{"compound": "Pd₂CoNiGe₂", "space_group": "P6̄m2", "method": "GGA-PBEsol", "density of states within about 0.2 eV of the Fermi level [states/eV per atom]": 0.586}
{"compound": "ordered ZnS₀.₄Te₀.₆", "space_group": "R3m", "system": "under uniaxial strain of -2.25% in the [11̄00] direction", "method": "r²SCAN", "hole mass (harmonic mean over directions) [m_e]": 0.278}